Sn substituting for S in freestanding pentagonal-structured monolayer PdS₂ was studied in r2SCAN+rVV10 (remark: the carrier is lower when delocalised; such values missed their lab check), where its (0/+) charge transition level above the VBM equals -0.62 eV, its (0/+) charge transition level below the CBM equals 2.06 eV and its ε(+1/0) − E_vac equals -6.38 eV. One C atom captured by the Cu monovacancy in copper dialuminide (I4/mcm) was studied in r²SCAN (remark: not checked against measurements), where its log₁₀(N_vac/N_host) for a trapped C fraction of 0.5 at T = 100 °C equals -6.9, its log₁₀(N_vac/N_host) for a trapped C fraction of 0.5 at T = 400 °C equals -4.5 and its log₁₀(N_vac/N_host) for a trapped C fraction of 0.5 at T = 800 °C equals -3.3. Within r2SCAN on HSE06 geometries, a substitutional N dopant next to a substitutional Ge dopant in c-elemental silicon (charge 0, spin 1/2, about C3v symmetry, nucleus: Ge with 3 Si at 2.37 Å, part of the defect and with the most spin) (remark: sensitive to the k-mesh; the isotropic part lacks core polarization) is found to have a ⁷³Ge Fermi contact hyperfine interaction of -93.8 MHz and an anisotropic ⁷³Ge hyperfine coupling constant b (A∥ = a + 2b) of -24.6 MHz. Within r2SCAN+rVV10, one Mo atom on a free-standing pristine WS₂ monolayer with the trigonal prismatic 1H structure (remark: not checked against measurements; assumes that the spin changes freely) is found to have a trans-sheet penetration energy barrier measured from the as-landed position of 3.12 eV. Within r²SCAN, Pt on Hf's site in HfZrO4 (Pc) (net spin 1 μB at charge -1 and 0 μB at charge -2, in a metastable form at charge -1) (remark: the host also self-traps holes; from an extrapolated curve; such barriers missed their lab check, and real ones can be far lower) is found to have a classical hole capture barrier at charge -2 from the configuration coordinate diagram of 0.08 eV. Within r2SCAN+rVV10, an unsupported monoclinic θ-Al₂O₃(100) film (C2/m, 6 cation layers) (indices based on a 11.8 × 2.9 × 5.6 Å unit cell, 2×1 supercell, coverage of 1 NH₃ per 33 Å² on each side) (remark: not checked against measurements) is found to have an E_surf (mean of both faces, relative to the crystal and free NH3 at 0 K) of 0.5 J/m², an E_rel (refs. bulk R3̄c α phase and free NH₃, 0 K) of 165.2 meV per cation, an energy of the crystal that it was cut from relative to the bulk α (corundum, R-3c) phase of 76.9 meV per cation and a total-energy change on adsorption per NH₃ added to the pristine slab (negative if stabilizing) of -0.970 eV. Within scalar-relativistic r2SCAN, a two-atom system of uncharged Li and K in free space (pair potential normalized to the Coulomb repulsion of the bare nuclei, lowest electronic state obtained) (remark: not checked against measurements) is found to have a screening function at an interatomic distance of 2 Å of 0.00309, a screening function at an interatomic distance of 2.2 Å of 0.00182, a screening function at an interatomic distance of 2.4 Å of 0.000693, a screening function at an interatomic distance of 2.6 Å of -0.000295 and a screening function at an interatomic distance of 2.8 Å of -0.00111. F diffusion into the Al/Ni-terminated NiAl(110) surface (F areal density 1.4 nm⁻², from the energetically preferred site in the top 2.15 Å to that 2.15–4.3 Å below the surface) was studied in RPBE on rescaled rev-vdW-DF2 geometries (remark: not checked against measurements), where its overall energy barrier without zero-point correction equals 0.41 eV. dual cation-doped m-HfO₂ (P21/c) with Al on 12.5% and Ge on 6.25% of cation sites and charge-compensating vacancies on 3.12% of O sites (zero pressure, one Hf₂₆Al₄Ge₂O₆₂ SQS) was studied in DFT-LDA, where its direction-averaged clamped-strain static permittivity equals 17.5, its minimum principal static dielectric constant (clamped, constant strain) equals 15.3, its intermediate principal static dielectric constant (strain-clamped) equals 18.4 and its largest eigenvalue of the static dielectric tensor at fixed strain equals 19.0. CH2C(O)N adsorbed on Cu(111) was studied in rev-vdW-DF2, where its C–O bond length in the adsorbate equals 1.31 Å. Within r2SCAN on HSE06 geometries, a N-on-Si antisite in β-trisilicon tetranitride (charge -2, spin 1/2, about C1 symmetry, nucleus: Si with 4 N at 1.72 to 1.78 Å, 2.6 Å from the atom with the most spin) is found to have a N↑ − N↓ in the atom's Voronoi cell of 0.009 electrons. A Zn atom (bonded to 4 O; 2.76 Å from the defect) at an O vacancy holding one H (charge +1; as H on metal; the missing O was bonded to 1 In, 1 Ga and 2 Zn; nearest metals Ga at 1.8 Å, Zn at 2.0 Å, In at 2.1 Å, Zn at 2.7 Å and Zn at 3.0 Å) in amorphous In-Ga-Zn oxide (In:Ga:Zn = 5:1:6) was studied in r²SCAN (remark: not checked against measurements; a learned potential made the glass; without the cell's charged background, about 0.2 eV higher per unit of positive charge; with the core hole its sign may differ), where its initial-state Zn 1s binding energy relative to the average for zinc in the defect-free film equals 0.18 eV and its initial-state zinc 1s core-electron binding energy minus that of the same atom without the defect equals 0.04 eV. Within LAK on r2SCAN geometries, an O atom (bonded to 2 In, 1 Ga and 1 Zn; 3.87 Å from the defect) at interstitial H (charge -1; as H on metal; nearest metals In at 1.7 Å, In at 2.1 Å, In at 3.1 Å, Ga at 3.2 Å and Ga at 3.4 Å) in amorphous In-Ga-Zn oxide (In:Ga:Zn = 4:1:1) (remark: such values missed their lab check; a learned potential made the glass; usually not the lowest form at this charge) is found to have an electric quadrupole coupling constant C_Q of the O-17 nucleus of 2.10 MHz. Within LAK on r2SCAN geometries, an O atom (bonded to 3 Ga; 3.18 Å from the defect) at interstitial H (charge +1; as a hydroxyl; nearest metals Ga at 2.4 Å, Ga at 2.6 Å, Ga at 2.6 Å, Ga at 2.8 Å and Ga at 3.4 Å) in gallium zinc oxide (amorphous, 5 Ga per 1 Zn) (remark: such values missed their lab check; a learned potential made the glass; includes a lasting rearrangement of the glass) is found to have an electric quadrupole coupling constant C_Q of the O-17 nucleus of 5.85 MHz. An O atom (bonded to 2 Ga and 2 Zn; 3.66 Å from the defect) at interstitial H (charge -1; as a hydroxyl; nearest metals Ga at 2.5 Å, Ga at 2.6 Å, Ga at 2.6 Å, In at 2.7 Å and Ga at 3.4 Å) in amorphous phase of In-Ga-Zn-O with 1:2:1 cation stoichiometry was studied in HSE06 on r2SCAN geometries (remark: such values missed their lab check; a learned potential made the glass; metals trap two of the electrons, and in HSE06 such forms are almost never as stable as charge +1; includes a lasting rearrangement of the glass), where its electric quadrupole coupling constant C_Q of the O-17 nucleus equals -2.72 MHz. Within HSE, interstitial O next to C substituting for Si in α-quartz silicon(IV) oxide (charge -1, spin 1/2, about C1 symmetry, nucleus: O with 1 Si at 1.64 Å, part of the defect and with the most spin) (remark: this charge is never the stable one) is found to have a smallest-magnitude principal value of the ¹⁷O hyperfine tensor of 82.7 MHz, an intermediate-magnitude principal value of the ¹⁷O hyperfine tensor of 85.9 MHz, a ¹⁷O HFC principal value Aii (greatest in magnitude) of -301 MHz and an A_iso^core(¹⁷O) of 109 MHz. A C atom (bonded to 1 C at 1.67 Å and 3 Si at 1.93 to 1.94 Å; bonded to the added C; 5.9 Å into the 4H-SiC from the interface at the C face (000-1) of 4H-SiC) at C on Si's site (charge 0; 6.4 Å into the 4H-SiC from the interface at the C face (000-1) of 4H-SiC) in a stack of SiO₂ on the {0001} faces of 4H-SiC was studied in PBEsol ΔSCF on HSE06 geometries (remark: atoms' shifts narrowly missed their lab check; one small model of the interface), where its C 1s chemical shift relative to the same atom in the absence of the defect equals 0.64 eV, its C 1s initial-state shift referenced to the same atom without the defect equals 0.76 eV and its C 1s ΔBE, final-state part (with defect minus without, same atom) equals -0.12 eV. Ir(cyclo[CCH2CH2CHCHCH2CH2CH])Cp adsorbed on Ir(111) was studied in rev-vdW-DF2, where its adsorbate net charge from Bader charge analysis equals 0.03 e, its ΔWF on adsorption, 1.61 nm² per adsorbate equals -1.32 eV and its upper end of the adsorbate's harmonic vibrational spectrum equals 3069 cm^-1. gaseous InBr2(CO) (name: dibromo(carbonyl)indium) was studied in ωB97M-V//ωB97X-D3(BJ) (remark: not checked against measurements), where its ionization energy (adiabatic) equals 7.44 eV. Nb₃Al₂C (P4₁32) (relaxed using the r2SCAN functional) was studied in PBEsol + Boltzmann transport with a constant mean free path (remark: the same calculation in r2SCAN missed its lab check), where its 295 K ordinary Hall coeff. (low field, − for electrons, + for holes) equals -14.4 ×10⁻¹⁰ m³/C. Within HSE06//r2SCAN+rVV10, the (1̄11) surface of monoclinic ZrO₂, bare at first, then loaded with 3.0 HF per nm² (1.33 nm² surface cell) (remark: a rebuilt layer, which a real surface needn't reach) is found to have a valence band edge of the slab, referenced to the vacuum level of -7.21 eV and a CBM of the slab vs. vacuum of -2.03 eV. Within binary-encounter-Bethe (BEB) theory on Hartree-Fock orbitals with an ωB97M-V threshold, gaseous ZrHF2 (name: difluorohydridozirconium) (remark: not checked against measurements; Hartree-Fock's electronic state may differ from DFT's) is found to have an electron-impact TICS at 10 eV of 0.234 Å², an electron-impact TICS at 12 eV of 0.494 Å², an electron-impact TICS at 15 eV of 1.12 Å², an electron-impact TICS at 20 eV of 2.20 Å², an electron-impact TICS at 30 eV of 4.07 Å² and an electron-impact TICS at 50 eV of 5.67 Å². A Zn atom (bonded to 3 O; 3.84 Å from the defect) at interstitial H (charge -1; as H on metal; nearest metals Ga at 1.6 Å, Zn at 2.0 Å, Zn at 2.8 Å, Zn at 2.9 Å and Zn at 3.1 Å) in amorphous Ga-Zn oxide (Ga:Zn = 1:5) was studied in HSE06 on r2SCAN geometries (remark: such values missed their lab check; a learned potential made the glass; usually not the lowest form at this charge; includes a lasting rearrangement of the glass), where its ⁶⁷Zn quadrupolar coupling constant C_Q equals 53.4 MHz. Within HSE, Ni on C's site in 4H-SiC (P63mc) (4H polytype, quasi-cubic (k) C site, charge +2, Ni relaxed off the site, like an interstitial beside a vacancy) (remark: from a small supercell, whose images affect the defect strongly) is found to have a minimum nickel–carbon separation within the combined coordination environment of Ni and its starting site of 2.11 Å, a radial force constant for the shortest Ni–C contact (counting C atoms neighbouring Ni or its unrelaxed site) of 4.5 eV/Å², a Ni–Si distance for the 2 nearest Si atoms among the neighbors of Ni and of its initial site of 2.11 Å, a Ni–Si bond-stretching force constant k (2 closest Si among the neighbours of Ni and of its original site) of 10.8 eV/Å², a distance r(Ni–Si) to the 3rd nearest of the Si atoms adjacent to Ni or to its site before relaxation of 2.13 Å and a radial force constant for the 3rd shortest Ni–Si contact (counting Si atoms neighbouring Ni or its unrelaxed site) of 9.6 eV/Å². an isolated pair of neutral Sc and In atoms (lowest electronic state found, relative to the separate atoms) was studied in scalar-relativistic ωB97M-V (remark: not checked against measurements), where its interaction potential at an internuclear distance of 0.3 Å equals 6931.4 eV, its interaction potential at an internuclear distance of 0.35 Å equals 4669.1 eV, its interaction potential at an internuclear distance of 0.4 Å equals 3274.7 eV, its interaction potential at an internuclear distance of 0.45 Å equals 2370.9 eV, its interaction potential at an internuclear distance of 0.5 Å equals 1766.4 eV and its interaction potential at an internuclear distance of 0.6 Å equals 1016.0 eV. Within r²SCAN, shear displacement by [001] across the (110) plane in ruthenium monoaluminide (Pm3̄m) (ε⊥ = +3% (tension positive), energies as enthalpies at the resulting constant normal stress) is found to have a magnitude of the slip vector of 2.983 Å. Tricarbonyl(trimethylenemethane)ruthenium adsorbed on a full inhibitor layer of acetylacetone (enol) (bound by Hacac + OH* → C5H7O2* + H2O; 2.0 per nm²) on amorphous TiO₂ with 4.1 OH per 100 Å² of surface (1.46 nm² supercell) was studied in rev-vdW-DF2//r2SCAN+rVV10 (remark: not checked against measurements; one patch of a glass that a learned potential made), where its molecular ΔE_ads (negative for binding) equals -0.70 eV. Si substituting for Hf next to F substituting for O in monoclinic hafnium(IV) oxide (+1 charge state, on the oxygen site with 3 hafnium neighbors between 2.04 and 2.14 Å) was studied in r²SCAN, where its Q_O (Bader, single atom at r = 1.9 Å from the defect centre) equals -1.41 e, its Q_O (Bader, single atom at r = 2.0 Å from the defect centre) equals -1.45 e, its Q_O (Bader, single atom at r = 2.1 Å from the defect centre) equals -1.46 e, its Q_O (Bader, single atom at r = 2.3 Å from the defect centre) equals -1.46 e, its Q_O (Bader, single atom at r = 2.6 Å from the defect centre) equals -1.27 e and its Q_O (Bader, single atom at r = 3.0 Å from the defect centre) equals -1.48 e. Within HISS, one added water molecule (whole or as two hydroxyls) in amorphous Ga2O3 (at a site beside a void where it rests at charge 0 as two hydroxyls, with O bonded to Ga at 1.90 Å, Ga at 1.97 Å, and O bonded to Ga at 1.91 Å, Ga at 2.02 Å) (remark: a learned potential made the glass; not checked against measurements, and a related check on crystals missed; one site in one model) is found to have an energy of the dissociated state (two OH groups) relative to the molecular state of -0.45 eV. the reaction of adsorbed RuCl(CO)₃ with adsorbed AlH₃Cl to form adsorbed RuHCl(CO)₃ and AlH₂Cl on Ru(0001) was studied in harmonic transition-state theory on RPBE//rev-vdW-DF2 (remark: a ligand is bound by another atom than usual; only an estimate, as no saddle converged), where its log10 of the reverse rate constant in s⁻¹ at 300 °C, per site at unit coverages equals 9.4. Within r2SCAN on PBEsol geometries, P_W at the 71° mixed 1/2⟨111⟩ dislocation in wolfram (Im3̄m) (b = 1/2⟨111⟩, line direction ⟨111⟩, slip plane (110), defect spacing of 8.2 Å along the line) (remark: this method missed its lab check) is found to have a dislocation binding energy Eb (Eb > 0 means attraction) of 2.20 eV. Within ωB97M-V//r2SCAN+rVV10 with a CCSD(T) cluster correction, the reaction Cl* + H* → HCl(g) (recombinative desorption; both atoms leave one Ge atom) with both atoms from the first of two neighbouring top atoms that aren't dimerised (GeH-Cl and GeH-H) on otherwise H-covered Si(001)-2×1, with its top two layers of Ge (2.36 nm² cell) (remark: not checked against measurements) is found to have a reaction energy ΔEr to the isolated products of 1.51 eV, a ΔE_rxn (adsorbed products, before desorption) of 1.36 eV and an energy required to desorb the gaseous product of 0.15 eV.